compound; symmetry; system; functional; remark; result
RbMnH3; Pm-3m; -; DFT-r2SCAN; -; maximum local spin moment 4.312 μB
ordered InTe0.5Se0.5; -; 2D slab; PET-MAD-S 1.6 (machine-learned potential); without LO-TO splitting; highest phonon wavenumber at q = 0 (without LO–TO splitting) 216 1/cm
CdSn2ZnO4; Pmm2; at 6 GPa; PBE+D3(BJ); -; average DOS within approximately ±0.2 eV of the Fermi level 0.115 states/eV per atom
NiNb2S5; Cmcm; -; GFN1-xTB (tight binding); doubtful: it relaxed to a cell whose proportions differ from the given one's by over 8%; cell volume per atom 16.3 Å3/atom
CaAl2TiO6; R32; -; DFT-HSE06; -; computed minimum direct band gap 3.457 eV
ordered K1.5Na1.5Au3As2; Cm; -; DFT-PBEsol; -; "crystallographic density Dx 6.934 g/cc; average distance from each atom to its closest neighbor 2.781 Å; cell length a 13.77 Å; b lattice parameter 5.913 Å; c lattice constant 10.14 Å; cell angle beta (conventional cell) 104.7 degrees"
AcN; P63mc; +0.75% (0001) biaxial strain; PET-OMat-S (machine-learned potential); -; cell volume per atom 25.2 Å3/atom
YLuAl2O6; P-3m1; +0.8% (10-10) biaxial strain; mBJ; -; effective mass of electrons 0.46 m₀
ordered Si0.5Ge0.5; P63/mmc; -; DFT-r2SCAN; -; cell volume per atom 17.9 Å3/atom
BAl2As2Sb; Imm2; -; DFT-PBEsol; -; "directional harmonic mean hole mass ⟨1/mh*⟩⁻¹ 0.206 m₀; Voigt–Reuss–Hill shear modulus 47.63 GPa; Hill-averaged Young's modulus 119.2 GPa"
ordered W0.75Mo0.25O3; I4mm; -; HSE06@PBE; -; computed minimum direct band gap 2.002 eV
ZnIn6SiN8; Pm; -; WC; -; cell volume per atom 14.7 Å3/atom